V6C3P (space group R3) by r2SCAN → cell volume per atom 11 Å³/atom
TiCu2Pt (space group P4/mmm) by r2SCAN (remark: doubtful: it includes the strain energy of another functional's geometry) → heat of formation -0.3 eV/atom
In2B2P3As (space group P3m1) by r2SCAN+rVV10 → mean density of states in a window of roughly ±0.2 eV centred on EF 0.276 states/eV per atom
Mg8TiSi3O16 (space group Pm) by revTPSS (remark: doubtful: it includes the strain energy of another functional's geometry) → heat of formation -2.9 eV/atom
La8Cu2Ag (space group C2/m), (010)-plane biaxial strain: -0.8% by r2SCAN → maximum distance from La to its first-shell neighbors 3.832 Å, (010) out-of-plane strain 0.735 %
CdSnZn2Te4 (space group Aem2) by PBEsol → volumetric mass density 5.460 g/cm3, mean nearest-neighbour (NN) spacing 2.708 Å, cell parameter a 9.321 Å, cell length b 9.077 Å, unit-cell parameter c 12.54 Å
C4H20B4Cl2N2O6 (space group P-1), at 2 GPa by r2SCAN+D3(BJ) → cell volume per atom 8 Å³/atom
alpha-Ti (space group P63/mmc) by HSE06 → calculated bandgap 0.0 eV; vs experiment: band gap = 0 eV (a metal, no gap)
LuAg2 (space group P6/mmm) by HSE06 → heat of formation -0.2 eV/atom
PtS (space group P42/mmc), (001)-plane biaxial strain: +1.5% by LDA (remark: without LO-TO splitting) → highest Γ-point phonon frequency 491 1/cm
YNiPb2 (space group Cmcm) by revTPSS → calculated bandgap 0.0 eV
A15 V3Au, +2% strain applied along the [110] axis by HSE06 → mean density of states in a window of roughly ±0.2 eV centred on EF 0.609 states/eV per atom
perovskite MnTiO3 by r2SCAN (remark: not the ground state) → heat of formation -2.8 eV/atom; vs experiment: MnTiO3 (pyrophanite, R-3): formation enthalpy = -1358.6 kJ/mol (298.15 K)
MnRuZn4 (space group Immm) by LDA (remark: not the ground state) → mean density of states in a window of roughly ±0.2 eV centred on EF 0.422 states/eV per atom, degree of spin polarisation around EF -16.52 %, maximum site-projected spin moment 3.353 Bohr magnetons
C4H4As8 (space group P21/c) by r2SCAN → shortest H–X distance (X in the first shell) 1.088 Å, maximum distance from H to its first-shell neighbors 1.091 Å
Mg3SnSi2O8 (space group C2/m) by PBEsol → electron effective mass 2.35 m0